Computed values

At the DFT (PBEsol) level, Ti substituting for Nb in HfNb2Mo3 in P4/mmm (1 in 8) shows an electronic DOS in a window of about ±0.4 eV centered on the Fermi energy of 1.062 states/eV per atom.

According to DFT (r2SCAN), the (110) surface of Ce2Si7 in Cmmm (11.4 Å film) has a mean nearest-neighbour (NN) spacing of 2.600 Å, a z_max − z_min of the slab's atomic positions of 10.76 Å and a minimum atomic pair distance r_min of 2.395 Å.

According to DFT (r2SCAN), H6 K2 Li1 Rh1 in #225 has a V/N of 11.8 Å³ per atom.

According to DFT (LDA), the (001) surface of IrNi in I41/amd (11.2 Å film) (remark: doubtful: it includes the strain energy of another functional's geometry) has a γ_surf of 3.86 J/m2.